Simulation summary

Within PBEsol with the coupling to phonons, A15 Mo3Pt (space group Pm-3n) is found to have a Sommerfeld coefficient γ of 18.81 mJ/(mol K²).